First-principles data

Within r2SCAN, rhombohedral Ba2CaC6O6N6 (space group R-3, rhombohedral) is found to have a ρ of 3.63 g/cm³, a ΔE vs. competing phases of -16 meV per atom and a cohesive energy per atom of 6.03 eV per atom.

tetragonal Au2SbI (space group I4_1/amd, tetragonal) was studied in r²SCAN+rVV10, where its ρ equals 9.15 g/cm³, its ΔE vs. competing phases equals 117 meV per atom and its cohesive energy per atom equals 2.99 eV per atom.

Within r2SCAN, triclinic Mg4TaN4 (space group P-1, triclinic) is found to have a ρ of 5.21 g/cm³, a ΔE vs. competing phases of 57 meV per atom and a cohesive energy per atom of 4.85 eV per atom.

Within r²SCAN+U, rhombohedral CoGaO3 (space group R-3, rhombohedral) (spin-unpolarized) is found to have a ρ of 6.45 g/cm³.

triclinic LaCuSiTe4 (space group P-1, triclinic) was studied in r²SCAN+rVV10, where its ρ equals 5.78 g/cm³, its ΔE vs. competing phases equals 91 meV per atom, its cohesive energy per atom equals 3.99 eV per atom and its density of states at the Fermi energy equals 0.21 per eV per atom.

orthorhombic magnesium thioaluminate (MgAl2S4) (space group Pmn2_1, orthorhombic) was studied in r2SCAN, where its ρ equals 2.22 g/cm³, its ΔE vs. competing phases equals 18 meV per atom and its cohesive energy per atom equals 4.34 eV per atom.

Pb2Au4O8(O2) (space group P2/c) was studied in r²SCAN+rVV10, where its ρ equals 9.19 g/cm³, its ΔE vs. competing phases equals 148 meV per atom and its cohesive energy per atom equals 3.53 eV per atom.

CuSiO (space group C2) was studied in r2SCAN, where its ρ equals 4.15 g/cm³, its ΔE vs. competing phases equals 112 meV per atom, its cohesive energy per atom equals 5.23 eV per atom and its density of states at the Fermi energy equals 0.18 per eV per atom.